Q: What does MACE-MPA-0 (machine-learned potential) give for Y8CuAu5Zn2 (I4/mmm, #139)?
A: The ΔH_f is -0.67 eV/atom.

Q: What does LDA give for a (110)-oriented IrCo2Al surface (P4/mmm, #123) (7.4 Å thick film) (remark: doubtful: it includes the strain energy of another functional's geometry)?
A: The γ_surf is 3.41 J m-2.

Q: What does HSE06 give for PrRu2P2 (I4/mmm, #139)?
A: The mean density of states in a window of roughly ±0.2 eV centred on E_F is 0.298 states/eV per atom, the spin polarization around the Fermi energy is 3.90 % and the largest local magnetic moment (spin contribution) is 2.000 Bohr magnetons.

Task: estimate the PBEsol result for a neutral Te monovacancy (site 4 of 6) in CdHg5Te6 (P3m1, #156) (36-atom cell, μ_i = μ_i(pure element)).
Answer: formation energy 1.65 eV

Task: estimate the r²SCAN+rVV10+SOC result for Cd incorporated on the Si sublattice in BaSi2 (P4332, #212) (Cd doping level: 3.12%).
Answer: calculated electronic gap between occupied and empty levels 0.195 eV

Task: estimate the PBEsol result for a (100)-oriented BaMgPtGe2 surface (I-4m2, #119) (6.6 Å thick film).
Answer: electron work function 3.43 eV

Q: What does rVV10 give for SrGe2P2 (R-3m, #166)?
A: The mean density of states in a window of roughly ±0.4 eV centred on E_F is 0.077 states/eV per atom.

Task: estimate the PBEsol result for ordered Al0.5In0.5S (Pmn21, #31).
Answer: electron effective mass 0.36 mₑ

Task: estimate the LDA result for a (311)-oriented Li2O surface (Fm-3m, #225) (9.7 Å thick film).
Answer: electron affinity 1.76 eV

Q: What does MACE-MPA-0+D3(BJ) (machine-learned potential) give for Cd3Zn2SSe4 (R3m, #160)?
A: The ΔH_f is -0.62 eV/atom.

Task: estimate the MACE-MPA-0 (machine-learned potential) result for Mo substituting for Mn (next to 1 Fe, 1 Mn, 8 Ni and 2 Pt) in Mn2Fe3Pt3Ni8 (Pm) (1 in 4).
Answer: substitution energy 0.22 eV

Q: What does PBEsol give for a (101)-oriented Y2SiS surface (I41/amd, #141) (10.1 Å thick film)?
A: The mean density of states in a window of roughly ±0.2 eV centred on E_F is 0.345 states/eV per atom.

Q: What does PBEsol give for WIrNi4 (F-43m, #216)?
A: The mean density of states in a window of roughly ±0.4 eV centred on E_F is 1.039 states/eV per atom.

Q: What does r²SCAN give for Si substituting for P in BaMg2P2 (I4/mmm) (1 in 18)?
A: The a-axis lattice constant is 4.261 angstrom, the c-axis length is 13.33 angstrom, the mean distance between the dopant and its 4 nearest neighbours is 2.685 angstrom and the volumetric strain based on volume per atom is 0.274 %.

Task: estimate the PBEsol result for B incorporated on the C sublattice (next to 3 Hf and 3 Nb) in HfTaNb2C4 (R3m, #160) (substituted fraction x = 1/16).
Answer: mean density of states in a window of roughly ±0.4 eV centred on E_F 0.315 states/eV per atom

Task: estimate the OFR2 result for Mo incorporated on the Cr sublattice in V5W2Cr (I4/mmm, #139) (substituted fraction x = 1/4) (remark: doubtful: it includes the strain energy of another functional's geometry).
Answer: substitution energy -0.28 eV

Task: estimate the r²SCAN+SOC result for Ta2Mo2S5Se3 (P3m1, #156).
Answer: mean density of states in a window of roughly ±0.4 eV centred on E_F 0.339 states/eV per atom

Q: What does optPBE-vdW give for a neutral Mg monovacancy (next to 3 Se and 1 Te) in MgCd3Se2Te2 (P3m1, #156) (48-atom cell, μ_i = μ_i(pure element)) (remark: doubtful: it includes the strain energy of another functional's geometry)?
A: The formation energy is 4.22 eV.

Q: What does HSE06 give for the (001) surface of EuHfS3 (Pnma) (12.9 Å film) (remark: doubtful: it includes the strain energy of another functional's geometry)?
A: The γ_surf is 0.63 J m-2.

Task: estimate the vdW-DF3-opt1 result for a (10-10)-oriented CaCuBi surface (P-62m, #189) (18.6 Å thick film).
Answer: mean density of states in a window of roughly ±0.2 eV centred on E_F 0.074 states/eV per atom

Task: estimate the HSE06 result for Sc4Tl3InSe8 (R-3m, #166).
Answer: average volume per atom 26.1 Å3/atom

Q: What does r²SCAN give for Rh2Pt (P-3m1)?
A: The mean density of states in a window of roughly ±0.4 eV centred on E_F is 1.487 states/eV per atom.

Task: estimate the LDA result for the (100) surface of ZrS (P4/nmm) (8.9 Å film).
Answer: mean density of states in a window of roughly ±0.2 eV centred on E_F 0.682 states/eV per atom

Task: estimate the r²SCAN result for the (001) surface of GeTe (P4/m) (9.9 Å film).
Answer: average nearest-neighbor distance ⟨d_NN⟩ 2.655 angstrom, slab thickness between the outermost nuclei 7.923 angstrom and shortest interatomic distance 2.602 angstrom

Task: estimate the r²SCAN result for a neutral Pt monovacancy in RhPt2B (Pmmn, #59) (32 atoms/cell).
Answer: maximum host-atom displacement Δr_max 0.177 angstrom

Task: estimate the r²SCAN result for a neutral Rb vacancy in RbBeI3 (C2/m) (30-atom cell, from the pure elements).
Answer: formation energy 4.48 eV

Task: estimate the HSE06 result for a neutral Ge-on-Ru antisite in LaRu2GeP (I4mm, #107) (25-atom cell, μ_i = μ_i(pure element)) (remark: doubtful: it includes the strain energy of another functional's geometry).
Answer: formation energy 3.32 eV

Task: estimate the PBEsol result for a neutral La-on-Ru antisite (site 1 of 3) in La2Ru3RhGe4 (P-4m2, #115) (30-atom cell, μ_i = μ_i(pure element)).
Answer: formation energy 2.62 eV

Task: estimate the HSE06 result for Rh6NiAl5 (Cmmm, #65).
Answer: mean density of states in a window of roughly ±0.4 eV centred on E_F 0.136 states/eV per atom, spin polarization around the Fermi energy -10.32 % and largest local magnetic moment (spin contribution) 1.413 Bohr magnetons

Task: estimate the r²SCAN result for a neutral Cu-on-Mg antisite (site 2 of 2) in Mg2Cu (Fddd, #70) (36 atoms/cell).
Answer: average outward relaxation of the first-neighbor shell around the defect -0.053 angstrom and maximum host-atom displacement Δr_max 0.206 angstrom

Q: What does HSE12s+SOC give for In2SnGeTe4 (P2/m, #10)?
A: The mean density of states in a window of roughly ±0.4 eV centred on E_F is 0.344 states/eV per atom.

Task: estimate the r²SCAN+SOC result for a (001)-oriented ZrIr2Si surface (Cmcm, #63) (3.4 Å thick film).
Answer: electron work function 4.30 eV